Calculated properties

Crystal & System & Theory & Remark & Result \\
\hline
amorphous SiO₂ with 4.1 OH groups/nm² & C atom (in C2H8N, which has no bond to the surface; bonded to 3 H and N; one of 2 alike) of reacted HNMe2 (turned into C2H8N (with H from the slab, with no bond to the surface)), at a coverage of 0.69/nm² & HSE06 ΔSCF on r2SCAN+rVV10 geometries & its lab check passed, but had no case like this; one small patch, and a learned potential made the glass; the surface is metastable, as it has a lower form; other products may be lower & binding energy E_b of the carbon 1s level with respect to the vacuum level of the surface without adsorbates (calibrated to one measured line) 292.25 eV \\
hydroxylated monoclinic HfO₂ (-111) facet with 2.3 terminal OH and 2.3 μ-OH groups per nm² & C atom (bonded to 3 H and Al; C-Al 1.95 Å) of intact adsorbed AlMe2Cl, at a coverage of 0.76/nm² & r2SCAN ΔSCF on r2SCAN+rVV10 geometries & its lab check passed, but had no case like this & binding energy E_b of the carbon 1s level with respect to the vacuum level of the surface without adsorbates (calibrated to one measured line) 288.11 eV \\
Ru(0001) with a quarter monolayer of atomic oxygen adsorbed at hcp hollows in a (2×2) arrangement & C atom (bonded to 2 H, N and C; C-N 1.41 Å, C-C 1.52 Å) of intact adsorbed trimethyl(pyrrolidino)silane, at a coverage of 0.99/nm² & RPBE ΔSCF on r2SCAN+rVV10 geometries & its lab check passed, but had no case like this & E_B(C 1s) (E_F = 0, calibrated to one experimental line) 285.09 eV \\